- SiCl3* → SiCl2* + Cl* on the Ni-terminated (100) surface of δ-Ni2Si (b < a < c setting) with 5.7 SiCl/nm² preadsorbed, simulation cell of 1.05 nm² in the surface plane: rev-vdW-DF2 (remark: the layer rearranges into a higher form than its reference, and a lower one may exist) transition-state Si–Cl bond length for the bond being broken 2.39 Å, ν‡ (magnitude of the imaginary frequency, fixed slab) 69 cm-1, net Bader charge of the adsorbate at the transition state -0.18 e, ZPE correction to the forward barrier -0.01 eV
- the reaction SiHCl3* → SiHCl2* + Cl* on Si-terminated NiSi2(111) precovered with 15.6 Ni per nm², 1.15 nm² cell: rev-vdW-DF2 (remark: a reactant or product has no intact minimum) transition-state Si–Cl bond length for the bond being broken 2.34 Å, ν‡ (magnitude of the imaginary frequency, fixed slab) 50 cm-1, net Bader charge of the adsorbate at the transition state -0.33 e